Calculations on an isolated slab with 5 metal-atom layers built from bulk ferroelectric Pca21 HfO2 in the (101) orientation (uncapped clean surfaces, c-axis polar) with r²SCAN+rVV10 (remark: not checked against measurements; it may have no barrier to the lower form; only metastable) yield a polar displacement in the middle of the film as a fraction of the bulk value, along the bulk displacement direction of 70 %, a mid-film cation–anion polar displacement (in-plane magnitude) of 0.236 Å and a polar displacement of cations relative to anions at the film center, toward the positive surface of 0.065 Å.

With r²SCAN+rVV10, we obtain for an isolated slab with 8 metal-atom layers built from bulk ferroelectric Pca21 Hf0.5Zr0.5O2 in the (110) orientation (P ∥ c, alt. Hf/Zr planes, O swapped for NH on both sides, 3 per side per 37 Å²) (remark: not checked against measurements) a polar displacement in the middle of the film as a fraction of the bulk value, along the bulk displacement direction of 87 %, a mid-film cation–anion polar displacement (in-plane magnitude) of 0.251 Å and an out-of-plane polar displacement of cations relative to anions at the film centre (magnitude) of 0.000 Å.

Calculations on a free-standing (10-10) film of 2 cation layers cut from wurtzite (P63mc) AlN (bare) with r²SCAN+rVV10 (remark: not checked against measurements; it may have no barrier to the lower form; only metastable) yield a polar displacement in the middle of the film as a fraction of the bulk value, along the bulk displacement direction of 116 %, a mid-film cation–anion polar displacement (in-plane magnitude) of 0.681 Å and an out-of-plane polar displacement of cations relative to anions at the film centre (magnitude) of 0.000 Å.

With r²SCAN+rVV10, we obtain for an isolated slab with 4 metal-atom layers built from bulk ferroelectric Pca21 ZrO2 in the (010) orientation (uncapped clean surfaces, c-axis polar) (remark: not checked against measurements) a polar displacement in the middle of the film as a fraction of the bulk value, along the bulk displacement direction of 115 %, a mid-film cation–anion polar displacement (in-plane magnitude) of 0.332 Å and an out-of-plane polar displacement of cations relative to anions at the film centre (magnitude) of 0.000 Å.

With r²SCAN+rVV10, we obtain for a substrate-free film of 2 cation layers cut parallel to (0001) from a wurtzite-type GaN crystal (P63mc) (2×2 slab, F⁻ on the positive side and H⁺ on the negative side, each at a coverage of 3 per 35 Å²) (remark: not checked against measurements) a polar displacement in the middle of the film as a fraction of the bulk value, along the bulk displacement direction of 100 %, a mid-film cation–anion polar displacement (in-plane magnitude) of 0.000 Å and a polar displacement of cations relative to anions at the film center, toward the positive surface of 0.637 Å.

With r²SCAN+rVV10, we obtain for a substrate-free film of 10 cation layers cut parallel to (11-20) from a wurtzite-type ZnO crystal (P63mc) (surface excess of 1 O per 29 Å² on each side, as peroxo species) (remark: not checked against measurements) a polar displacement in the middle of the film as a fraction of the bulk value, along the bulk displacement direction of 100 %, a mid-film cation–anion polar displacement (in-plane magnitude) of 0.624 Å and an out-of-plane polar displacement of cations relative to anions at the film centre (magnitude) of 0.000 Å.